Computed values

With HSE06, we obtain for HgSTe₂Zn₂ (P3m1, No. 156) a computed widest gap near the Fermi level of 0.499 eV and a computed gap between filled and empty levels of 0.499 eV.

Calculations on the Mg(Zr)⁰ defect (next to 12 Zr) in MgZr₃ intermetallic (P4/mmm, No. 123) (supercell of 36 atoms) with r²SCAN yield a mean outward shift of the defect site's first shell of neighbours of -0.012 Å and a largest shift of a host atom of 0.030 Å.

Calculations on the (001) facet of ytterbium nickel phosphide YbNi₄P₂ (P4₂/mnm, No. 136) (slab thickness = 8.8 Å) with r²SCAN yield a mean distance to the nearest neighbour of 2.303 Å, a distance between the film's outermost nuclei of 7.472 Å and a shortest distance between two atoms of 2.172 Å.

Calculations on the In(Co)⁰ defect in Zr₃Co₂In₃ intermetallic (P31m, No. 157) (supercell of 24 atoms) with HSE06 yield a density of states within about 0.4 eV of the Fermi level of 0.371 states/eV per atom.

With HSE06, we obtain for wurtz-stannite Ag₂CdGeS₄ a computed widest gap near the Fermi level of 1.774 eV and a computed gap between filled and empty levels of 1.774 eV. Measurements on Ag2CdGeS4 (orthorhombic, Pna2_1, Pna21) find a band gap of 2.32 eV.

With r2SCAN+SOC, we obtain for the tantalum niobium carbide Ta₄Nb₂C₅ (C2/m, No. 12) (remark: doubtful: it includes the strain energy of another functional's geometry) a formation energy of -0.75 eV per atom.

Calculations on a two-dimensional structure of H₂O₆P₂Zr (P3̄, No. 147) (2 monolayers) with HSE06+D3 yield an ionization potential of 7.74 eV.

With HSE06, we obtain for YScTa2Ir4Sb4 (Pm) a volume of 20.6 Å³ per atom.

With HSE06, we obtain for the Ge(Sn)⁰ defect in tin germanide SnGe₅ (Pmm2, No. 25) (24-atom supercell, Sn-rich conditions) (remark: doubtful: it includes the strain energy of another functional's geometry) a formation energy of -0.19 eV.

With r²SCAN, we obtain for the (101̄1) facet of magnesium iron germanide MgFe₆Ge₄ (R3̄m, No. 166) (slab thickness = 12.6 Å) a density of states within about 0.2 eV of the Fermi level of 0.456 states/eV per atom, a spin polarisation near the Fermi level of -11.29 % and a largest spin moment on one atom of 2.900 μB.

With r²SCAN, we obtain for the (001) facet of MoIr₂ intermetallic (I4₁/amd, No. 141) (slab thickness = 11.5 Å) a density of states within about 0.2 eV of the Fermi level of 0.795 states/eV per atom.

Calculations on InSbS3 (C2/m) with HSE06+D3 yield a mean electron effective mass of 0.43 electron masses.

Calculations on the (110) facet of Ti₅NbCo₄ intermetallic (P4/mmm, No. 123) (slab thickness = 4.2 Å) with GGA-PBEsol yield a work function of 4.15 eV.

Calculations on the (11-20) surface of CoPbO6At (P312) (5.2 Å film) with r2SCAN+rVV10 yield a computed smallest direct gap of 0.454 eV.

With B3PW91, we obtain for a neutral K-on-Rb antisite in Cs4RbKSb2 (P-6m2) (32-atom cell) a computed widest gap near the Fermi level of 1.121 eV and a computed gap between filled and empty levels of 1.121 eV.

With HSE06, we obtain for a (10-10) film of Hf6Sb2As (about 13 Å thick (on the ordered crystal's own axes), with Nb for the outermost Hf) a work function of 4.04 eV.

With HISS+SOC, we obtain for the (100) facet of NbTe₄ (niobium tetratelluride) (P4/mcc, No. 124) (slab thickness = 19.5 Å) a work function of 5.04 eV.

Calculations on the P(Ge) defect (next to 2 Ge and 2 Sn) in ordered Sn₀.₅Ge₀.₅ (Cm, No. 8) (substitution level 1/18) with GGA-PBEsol yield a substitution energy of 0.32 eV.

Calculations on Li4OBrCl (Cmcm) with LAK yield a mean electron effective mass of 0.56 electron masses.

With LDA, we obtain for the Sn(S) defect in Ag₄O₄STe (P2₁3, No. 198) (substitution level 1/4) (remark: doubtful: it includes the strain energy of another functional's geometry) a substitution energy of 3.88 eV.

With SOGGA, we obtain for the Nb(Ti) defect (site 2 of 3) in titanium tantalum aluminum carbide Ti₃TaAl₂C₂ (P3m1, No. 156) (substitution level 1/12) (remark: doubtful: it includes the strain energy of another functional's geometry) a substitution energy of 0.12 eV.

Calculations on a sheet of Ga2TeS with N12 yield a computed widest gap near the Fermi level of 1.373 eV and a computed gap between filled and empty levels of 1.373 eV.

With N12-SX, we obtain for a (112̄0)-cut slab of Cl₆GeScTl (thickness ≈ 10 Å, indices referred to the ordered cell) an electron affinity of 2.96 eV.

Calculations on the (112̄0) facet of vanadium aluminum nitride V₂AlN (P6₃/mmc, No. 194) (slab thickness = 4.3 Å) with r2SCAN+D3(BJ) yield a surface energy of 2.78 J/m².